DFT results

amorphous InGaZnO4 with a low mass density of 5.53 g cm⁻³, O atom (bonded to 1 In, 2 Ga and 1 Zn at 1.90 to 2.19 Å), defect-free quenched configuration #2 | r2SCAN with semicore states (remark: such values missed their lab check; a learned potential made the glass) | ¹⁷O quadrupole coupling C_Q (eQV_zz/h): 3.28 MHz
amorphous In-Ga mixed oxide with a molar In-to-Ga ratio of 3:1, O atom (bonded to 2 In and 1 Ga at 1.83 to 2.16 Å) (the lower in coupling of 2 such), defect-free quenched configuration #4 | LAK on r2SCAN geometries (remark: such values missed their lab check; a learned potential made the glass) | ¹⁷O quadrupole coupling C_Q (eQV_zz/h): 3.65 MHz
amorphous In-Ga-Zn oxide (In:Ga:Zn = 2:1:2), O atom (neighbours Ga at 1.81 Å (which has 4 O), In at 2.01 Å (4 O), Zn at 2.02 Å (4 O); 1.88 Å from the defect) at an O vacancy (charge +2; the missing O was bonded to 2 In, 1 Ga and 1 Zn; nearest metals Ga at 2.1 Å, Zn at 2.4 Å, In at 2.4 Å, In at 2.6 Å and Ga at 3.2 Å) | r2SCAN (remark: such values missed their lab check; a learned potential made the glass) | ¹⁷O quadrupole coupling C_Q (eQV_zz/h): 5.22 MHz | asymmetry parameter of the nuclear quadrupole interaction: 0.30
amorphous In-Ga mixed oxide with a molar In-to-Ga ratio of 1:2, O atom (bonded to 3 Ga; 3.20 Å from the defect) at interstitial H (charge +1; as a hydroxyl; nearest metals Ga at 2.4 Å, Ga at 2.5 Å, In at 2.6 Å, In at 2.9 Å and In at 3.1 Å) | r2SCAN (remark: such values missed their lab check; a learned potential made the glass) | ¹⁷O quadrupole coupling C_Q (eQV_zz/h): 6.28 MHz | asymmetry parameter of the nuclear quadrupole interaction: 0.30
amorphous In-Zn mixed oxide with a molar In-to-Zn ratio of 1:1, O atom (bonded to 1 In and 3 Zn; 3.22 Å from the defect) at an O vacancy holding two H (charge +2; as one H on metal and a hydroxyl; the missing O was bonded to 4 In; nearest metals In at 1.9 Å, In at 2.2 Å, In at 2.3 Å, In at 2.3 Å and Zn at 3.5 Å) | r2SCAN (remark: such values missed their lab check; a learned potential made the glass) | ¹⁷O quadrupole coupling C_Q (eQV_zz/h): 2.15 MHz | asymmetry parameter of the nuclear quadrupole interaction: 0.81
In-Ga-Zn oxide (amorphous, 1:1:4 metal atomic ratio), O atom (bonded to 1 Ga and 3 Zn; 3.19 Å from the defect) at an O vacancy (charge 0; the missing O was bonded to 1 Ga and 2 Zn; nearest metals Zn at 1.5 Å, Ga at 1.6 Å, Zn at 1.8 Å, Zn at 3.4 Å and In at 3.6 Å) | HSE06 on r2SCAN geometries (remark: such values missed their lab check; a learned potential made the glass) | ¹⁷O quadrupole coupling C_Q (eQV_zz/h): 2.44 MHz
amorphous In-Ga mixed oxide with a molar In-to-Ga ratio of 1:5, O atom (bonded to 1 In and 2 Ga at 1.84 to 2.10 Å) (the higher in coupling of 2 such), defect-free quenched configuration #2 | r2SCAN with semicore states (remark: such values missed their lab check; a learned potential made the glass) | ¹⁷O quadrupole coupling C_Q (eQV_zz/h): 5.43 MHz
amorphous In-Ga mixed oxide with a molar In-to-Ga ratio of 2:1, O atom (bonded to 3 In and 1 Ga; 2.02 Å from the defect) at interstitial H (charge -1; as a hydroxyl; nearest metals Ga at 2.3 Å, In at 2.6 Å, Ga at 2.7 Å, In at 3.0 Å and Ga at 3.5 Å) | LAK on r2SCAN geometries (remark: such values missed their lab check; a learned potential made the glass; it may ionize in a larger cell; metals trap two of the electrons, and in HSE06 such forms are almost never as stable as charge +1; includes a lasting rearrangement of the glass) | ¹⁷O quadrupole coupling C_Q (eQV_zz/h): -3.95 MHz
amorphous In-Zn oxide (In:Zn = 1:3), O atom (bonded to 1 In and 3 Zn at 1.91 to 2.11 Å), defect-free, quenched sample 3 | r2SCAN (remark: such values missed their lab check; a learned potential made the glass) | ¹⁷O quadrupole coupling C_Q (eQV_zz/h): 2.25 MHz | asymmetry parameter of the nuclear quadrupole interaction: 0.81
amorphous Ga-Zn mixed oxide with a molar Ga-to-Zn ratio of 1:5, O atom (bonded to 4 Zn; 3.11 Å from the defect) at an O vacancy (charge 0; the missing O was bonded to 1 Ga and 2 Zn; nearest metals Ga at 1.6 Å, Zn at 1.6 Å, Zn at 1.7 Å, Zn at 3.2 Å and Ga at 3.3 Å) | LAK on r2SCAN geometries (remark: such values missed their lab check; a learned potential made the glass) | ¹⁷O quadrupole coupling C_Q (eQV_zz/h): 1.69 MHz
In-Ga-Zn oxide (amorphous, 1:3:2 metal atomic ratio), O atom (bonded to 2 In and 2 Zn; 3.72 Å from the defect) at interstitial H (charge -1; as a hydroxyl; nearest metals Zn at 2.5 Å, In at 2.7 Å, Ga at 2.8 Å, In at 2.8 Å and In at 3.0 Å) | HSE06 on r2SCAN geometries (remark: such values missed their lab check; a learned potential made the glass; metals trap two of the electrons, and in HSE06 such forms are almost never as stable as charge +1; includes a lasting rearrangement of the glass) | ¹⁷O quadrupole coupling C_Q (eQV_zz/h): 2.55 MHz
amorphous In-Zn mixed oxide with a molar In-to-Zn ratio of 1:2, O atom (bonded to 1 In and 3 Zn; 2.88 Å from the defect) at an O vacancy (charge +2; the missing O was bonded to 1 In and 3 Zn; nearest metals Zn at 2.0 Å, Zn at 2.2 Å, In at 2.4 Å, Zn at 2.7 Å and Zn at 3.3 Å) | HSE06 on r2SCAN geometries (remark: such values missed their lab check; a learned potential made the glass; includes a lasting rearrangement of the glass) | ¹⁷O quadrupole coupling C_Q (eQV_zz/h): -2.48 MHz